Fe on Al's site in alpha-AlF3 (R-3c) was studied in DFT (r2SCAN), where its on-site magnetic moment of Fe in the 0 charge state, integrated over the PAW sphere equals 4.31 μB and its on-site magnetic moment of Fe in the -1 charge state, integrated over the PAW sphere equals 3.72 μB.

The complex formed by In incorporated on the Ga sublattice and a N vacancy in wurtzite GaN (P63mc) (net spin moment: 0 μB for charge +3, 1 μB for charge +2) was studied in hybrid DFT (HSE06) (remark: such barriers missed their lab check, and real ones can be far lower), where its Eb (Marcus), electron capture, q = +3 equals 1.64 eV, its hole capture barrier Eb (classical, CCD, initial charge state q = +2) equals 0.18 eV and its Marcus barrier height for hole trapping at the defect with charge +2 equals 0.18 eV.